Calculated properties

[HSE] ZnSc2N (Cmcm, #63), (001) facet, 4.4 Å film: N(E) within ~0.2 eV of EF = 0.654 states/eV per atom
[GGA-PBEsol] Cu2ZrSi2 (I4/mmm, #139), (100) facet, 11.2 Å film: N(E) within ~0.2 eV of EF = 0.438 states/eV per atom
[r²SCAN] NaIBr3 (P-1, #2), (001) facet, 16.1 Å film (remark: doubtful: it includes the strain energy of another functional's geometry): E_surf = 0.06 J m⁻²
[optB88-vdW] Mg2C3 (C2/m), Al substituting for Mg, 1 in 24: theoretical largest gap near EF = 1.284 eV, theoretical HOMO-LUMO gap = 0.000 eV
[HISS] BiRhBr6 (C2), sheet, 2 layers: theoretical band gap = 3.12 eV
[GGA-PBEsol] Ir3Ta (R-3m, #166): lowest q = 0 optical phonon frequency ν_opt (minus sign if imaginary) = 106.8 cm-1
[GGA-PBEsol] Cd3Zn3Te4Se2 (Cm): average electron effective mass = 0.06 m_0
[GGA-PBEsol] Ga4TeSeS2, Br substituting for Se in a sheet, 1 in 4: theoretical largest gap near EF = 1.387 eV, theoretical HOMO-LUMO gap = 0.000 eV
[GGA-PBEsol] AlAu5Mg4 (P4/mmm, #123) (remark: without LO-TO splitting): highest optical phonon frequency at Γ = 273 cm-1
[N12] SnPb2SSe2 (Imm2, #44), (100) facet, 8.4 Å film: conduction band minimum below the vacuum level = 3.15 eV
[mBEEF] Cu3PS4 (Pmn21), Pd substituting for Cu (site 1 of 2), 1 in 12: theoretical largest gap near EF = 1.120 eV, theoretical HOMO-LUMO gap = 0.141 eV
[HLE16] Nb2CuO6 (P-1, #2), (100) facet, 3.6 Å film (remark: not the ground state): IP = 8.23 eV
[GGA-PBEsol] γ2-Mn5Al8 (R3m): E_f = -0.21 eV/atom; vs measured: formation enthalpy -40.8 kcal/mol (298 K)
[HSEsol] GaPt10Ir2Mn3 (P4mm, #99), middle pair (remark: doubtful: it includes the strain energy of another functional's geometry): binding energy Eb of the defect pair (negative for attraction) = 0.204 eV
[r²SCAN] Zr2Hf8C7N (Cc, #9), far pair (remark: doubtful): binding energy Eb of the defect pair (negative for attraction) = 0.000 eV
[GGA-PBEsol] Ga2AsSb (Pmn21, #31), (100) facet, 8.3 Å film: conduction band minimum below the vacuum level = 4.01 eV
[GGA-PBEsol] MgB2S4 (I4/m, #87): theoretical band gap = 1.99 eV
[r²SCAN] Hg2BeTe3 (P3m1, #156): unit cell dimension a = 4.424 Å, length of lattice vector c = 22.03 Å
[r²SCAN] Ru2CoCu2Al5 (P4mm), Ni substituting for Co, 1 in 4: electron spin polarization in an energy window around EF = 0.22 %, largest single-site spin moment (m_max) = 0.866 Bohr magnetons
[HSE] CdMgS2 (Pmc21, #26), neutral Cd(i), 32-atom cell: theoretical largest gap near EF = 1.655 eV, theoretical HOMO-LUMO gap = 1.655 eV
[r2SCAN+D3(BJ)] Sn2TaS4Se2 (C2/m, #12), nanosheet, 1 layer: N(E) within ~0.2 eV of EF = 0.185 states/eV per atom
[v2-sregTM] Ir2FeTi3 (P4/mmm, #123): N(E) within ~0.4 eV of EF = 0.771 states/eV per atom
[SevenNet-l3i5 (machine-learned potential)] MgRh2Ni (I-4m2), (100) surface, 3.7 Å film: E_surf = 1.39 J m⁻²
[HSE] Sn4Cu (P4/nbm, #125), (101) facet, 6.4 Å film: theoretical band gap = 0.00 eV
[rev-vdW-DF2] ZrIr2Zn (Fm-3m) (remark: doubtful: it includes the strain energy of another functional's geometry): E_f = -0.63 eV/atom
[HSE] YGe (I41/amd, #141), (001) facet, 10.6 Å film: N(E) within ~0.2 eV of EF = 0.604 states/eV per atom
[GGA-PBEsol] Tl6Na2TeBr7 (Cm, #8), middle pair: d_min(Te–Te) = 5.367 Å
[PBEsol+SOC] ULi4O5 (I4/m, #87), (110) facet, 18.9 Å film: theoretical minimum direct band gap = 1.785 eV
[r²SCAN] AgPdO2 (C2/m, #12), (100) facet, 5.7 Å film: IP = 4.37 eV
[TM] Y5LaPSb5 (Cm, #8): theoretical band gap = 0.00 eV
[r²SCAN] wolframite TaInO4 (P2/c, #13), Ge(Ta), 1 in 4: substitution energy E_sub = 7.39 eV
[WC] Ti2PbSrO6 (P-1, #2), neutral V(Ti) (site 1 of 2), 40-atom cell (remark: doubtful: the moment doesn't fit the electron count, so bands are partly filled on this k-mesh): total magnetization of the cell = 1.003 Bohr magnetons, largest single-site spin moment (m_max) = 0.814 Bohr magnetons